Simulation summary

Crystal  Symmetry  System  Functional  Result
monoclinic S4Se4Sn3Ti  C2/m  neutral sulfur monovacancy (VS) (next to 2 Sn and 1 Ti), 24 atoms per supercell  PBEsol  density of states within about 0.4 eV of the Fermi energy 0.222 states/eV per atom
orthorhombic As3GaIn3P  Pmm2  neutral indium-on-gallium antisite defect (InGa), 32 atoms per supercell  PBE  calculated HOMO-LUMO gap 0.067 eV